Computed values

Compound & Space group & Method & Formation energy [eV atom⁻¹] & experiment \\
\hline
TiMoPt$_2$ & P4/mmm & r2SCAN & -0.65 & - \\
Mg$_4$SnN$_4$ & P-1 & r2SCAN & -0.67 & - \\
Cs$_2$KRuF$_6$ & Fm-3m & r2SCAN & -2.66 & - \\
HfNbS$_4$ & P2/m & r2SCAN+rVV10 & -1.44 & - \\
Na$_2$LaAcSe$_4$ & P2/m & r2SCAN+rVV10 & -2.00 & - \\
Sr$_2$Rh$_5$As$_4$ & Fmmm & r2SCAN & -0.76 & - \\
LaSc$_2$Mg & P4mm & r2SCAN & 0.01 & - \\
Cu3GeF8 & C222 & r2SCAN & -1.89 & - \\
AgMgIn$_4$Se$_8$ & R3m & r2SCAN+rVV10 & -0.67 & - \\
Rb$_2$Sb$_4$S$_7$ & P-1 & r2SCAN+rVV10 & -0.66 & - \\
La$_2$CuGe$_3$ & P-6m2 & r2SCAN & -0.75 & - \\
C$_{10}$H$_{10}$O$_2$ & P-1 & r2SCAN+rVV10 & -0.20 & - \\
BiCoSe & Pmn2$_1$ & r2SCAN & -0.14 & - \\
Cr$_5$FeRh$_6$ & Immm & r2SCAN & -0.16 & - \\
BaCaZr$_2$O$_6$ & P4/mmm & r2SCAN & -3.50 & - \\
LiBa$_4$W$_2$N$_7$ & P2/c & r2SCAN & -1.10 & - \\
ScI$_2$Cl & C2/m & r2SCAN+rVV10 & -1.77 & - \\
MgMo$_2$Rh$_3$ & P4/mmm & r2SCAN & -0.27 & - \\
C$_7$H$_{11}$NO$_4$ & P2$_1$ & r2SCAN+rVV10 & -0.44 & - \\
Pa$_2$S$_5$ & C2/c & r2SCAN & -1.77 & - \\
Cr$_3$Ni$_{12}$Cu & P4/mmm & r2SCAN & 0.03 & - \\
AgRh$_2$F$_{11}$ & I4/mcm & r2SCAN & -1.51 & - \\
cubic double perovskite Ba$_2$GdRuO$_6$ & - & r2SCAN & -2.71 & - \\
CaAg$_3$Rh$_4$O$_{12}$ & Im-3 & r2SCAN & -0.94 & - \\
Al$_2$SiSe & I-42d & r2SCAN & -0.37 & - \\
La$_{12}$Fe$_6$In & Im-3 & r2SCAN & 0.07 & - \\
nickel nitrate (Ni(NO$_3$)$_2$) & Pmn2$_1$ & r2SCAN+U & -0.57 & Ni(NO3)2 (phase not stated): formation enthalpy -428 kJ/mol \\
La$_5$CuBi$_3$ & P6$_3$/mcm & r2SCAN+rVV10 & -0.90 & - \\
Y$_3$Ni$_4$P$_4$ & Immm & r2SCAN & -1.24 & - \\
TaWB$_2$ & Amm2 & r2SCAN & -0.64 & - \\
Sr$_2$AgAu & Pmc2$_1$ & r2SCAN & -0.56 & - \\
La$_2$PdAgZn$_4$ & Amm2 & r2SCAN & -0.46 & - \\